Computed values

Crystal & Symmetry & System & lab value & Functional & Remark & Result \\
\hline
MgPt$_3$ & Cmmm, #65 & - & - & r2SCAN+D3(BJ)-ATM & - & density of states within about 0.4 eV of the Fermi level 0.628 states/eV per atom \\
Li$_5$HF$_4$ & R$\bar{3}$m, #166 & v$_\text{Li}^{0}$ defect (site 2 of 3), 40-atom cell & - & TASK & - & net spin moment of the cell 1.001 μB; largest spin moment on one atom 0.138 μB \\
Pt$_6$Ni$_5$P & Immm, #71 & - & - & r2SCAN+rVV10 & - & density of states within about 0.4 eV of the Fermi level 0.947 states/eV per atom; spin polarisation near the Fermi level -61.86 %; largest spin moment on one atom 0.941 μB \\
NaLiTe & Pnma, #62 & Br$_\text{Te}$ defect, 1 in 8 & - & r2SCANh & - & calculated widest gap near the Fermi level 2.764 eV; calculated gap between filled and empty levels 0.000 eV \\
K2RbH2F & #139 & - & - & GGA-PBEsol & - & hole mass (harmonic mean over directions) 1.315 m_e; shear modulus (Hill average) 12.43 GPa; Young's modulus (Hill average) 30.70 GPa; elastic constant C11 35.78 GPa; elastic constant C12 15.09 GPa \\
tetragonal dizinc titanate & - & - & formation enthalpy = -1649.8 kJ/mol (tetragonal, 298 K) & r2SCAN+D3(BJ) & doubtful: it includes the strain energy of another functional's geometry & energy of formation -2.37 eV/atom \\
TaVPt$_4$Ni$_2$ & C222, #21 & - & - & PBEsol+DMFT & - & largest lasting moment of a d shell in the paramagnet 0.549 μB; largest instantaneous moment of a d shell 1.967 μB; mass enhancement of the quasiparticles 1.419 \\
Ti$_{10}$Sn$_7$(11$\bar{2}$0) surface & P$\bar{3}$1m, #162 & 8.1 Å film & - & HISS & - & density of states within about 0.2 eV of the Fermi level 0.658 states/eV per atom \\
In$_6$NPSb$_4$ & Pmm2, #25 & Sn$_\text{Sb}$ defect (site 1 of 2), 1 in 8 & - & AM05 & - & density of states within about 0.4 eV of the Fermi level 0.189 states/eV per atom \\
ordered In$_{0.75}$Al$_{0.25}$Sb(11$\bar{2}$0) surface & P3m1, #156 & 4.5 Å film & - & HSE06 hybrid DFT & - & calculated band gap 2.00 eV \\
tetragonal perovskite strontium hafnium oxide & - & vanadium atom occupying a Sr lattice site, 1 in 8 & - & GGA-PBEsol & doubtful: the cell's symmetry or starting geometry may have kept it from a lower structure & substitution energy 5.40 eV \\
Li$_2$TlAsS$_4$ & I$\bar{4}$2m, #121 & - & - & DFT-LDA & - & volume 20.8 Å³/atom \\